DFT results

compound & symmetry & case & method & remark & result \\
\hline
Mn2Co3Al & Cmmm & (100) surface, 7.9 Å film & DFT (LDA) & - & net spin moment 1.46 μ_B/atom \\
CaLa2Ag6 intermetallic & No. 191 & (10-10) face, t_film = 7.1 Å & r²SCAN+SOC & doubtful & density of states within about 0.2 eV of the Fermi energy 0.786 states/eV per atom \\
copper chromium telluride CuCr2Te4 & No. 141 & Fe substituting for Cu, substitution level 1/4 & r²SCAN+rVV10 & doubtful: it includes the strain energy of another functional's geometry & substitution energy E_sub 0.69 eV \\
(11-20)-oriented In5NP2Sb2 surface & No. 160 & t_film = 4.2 Å & HSEsol & - & calculated band gap 2.12 eV \\
RbTlS & R3m & neutral H interstitial, 36-atom cell, from the pure elements & MACE-MPA-0 (machine-learned potential) & - & energy of formation 0.26 eV \\
Nb4InTe4Se4 & No. 216 & neutral missing Nb atom, 52-site supercell & r²SCAN+SOC & doubtful: the cells may differ in a second way, such as a distortion that only some of them made, so their differences needn't come from the stated change & density of states within about 0.4 eV of the Fermi energy 0.488 states/eV per atom \\
scandium palladium silver oxide Sc3PdAg3O8 & No. 12 & neutral missing Ag atom (site 2 of 2), 30-site supercell & r²SCAN+D3(BJ) & doubtful & net spin magnetic moment per cell 0.471 Bohr magnetons; maximum local spin moment 0.088 Bohr magnetons \\
ordered HfSSe0.5Te0.5 & No. 1 & N substituting for S (site 2 of 4), substitution level 1/8 & r²SCAN+D3(BJ) & - & density of states within about 0.4 eV of the Fermi energy 0.217 states/eV per atom \\
uranium chromium nitride U2CrN3 & No. 71 & (010) face, t_film = 7.4 Å & DFT-r2SCAN & doubtful & net spin moment 0.68 μ_B/atom \\
Sr2Zn4InAl3 & P-4m2 & neutral Al interstitial, 30-atom cell & DFT-r2SCAN & - & density of states within about 0.4 eV of the Fermi energy 0.305 states/eV per atom \\
barium zinc phosphide Ba3Zn2P4 & No. 12 & - & N12 & - & formation enthalpy -0.77 eV per atom \\
calcium magnesium phosphide CaMgP & No. 139 & neutral missing P atom, 30-site supercell & DFT-HSE06 & - & calculated energy gap between occupied and unoccupied states 0.000 eV \\
PdPt3Ge2 & Pmc21 & (010) surface, 15.2 Å film & DFT-HSE06 & - & workfunction 4.85 eV \\
stannite-type copper zinc tin sulphide & - & Ca substituting for Zn, substitution level 1/4 & DFT-r2SCAN & - & lattice parameter a 5.494 Å; lattice constant c 10.82 Å; mean dopant–neighbour distance over the 4 closest atoms 2.640 Å; per-atom volume change ΔV/V_0 3.100 % \\
AgCu intermetallic & No. 123 & (110) face, t_film = 8.2 Å & DFT-r2SCAN & - & surface formation energy 1.25 J/m² \\
manganese iron silicide MnFe3Si8 & No. 123 & As substituting for Si (site 1 of 4), x_As = 12.5% & DFT-PBEsol & - & lattice parameter a 2.721 Å; lattice constant c 20.42 Å; mean dopant–neighbour distance over the 5 closest atoms 2.390 Å; per-atom volume change ΔV/V_0 2.449 % \\